Simulation summary

With r2SCAN ΔSCF, we obtain for an Al atom occupying a Zn lattice site next to a Mg atom occupying a Zn lattice site in wurtzite ZnO (space group #186) (charge +1, atom: Al with 4 O at 1.79 Å, part of the defect) (remark: such values missed their lab check, which had only other elements) a core-level Al 2p binding-energy shift (relative to Al on Zn's site at charge +1) of 0.01 eV, an initial-state part of the Al 2p shift (relative to Al on Zn's site at charge +1) of 0.00 eV and a final-state (screening) part of the Al 2p shift (relative to Al on Zn's site at charge +1) of 0.01 eV.
Calculations on an Al atom occupying a Si lattice site next to a N vacancy defect in beta-Si3N4 (space group #176) (charge 0, on the N site with 3 Si at 1.73 Å, atom: Al with 3 N at 1.81 Å, part of the defect) with PBEsol ΔSCF on r2SCAN geometries (remark: such values missed their lab check, which had only other elements) yield a core-level Al 2p binding-energy shift (relative to Al on Si's site at charge -1) of 1.23 eV.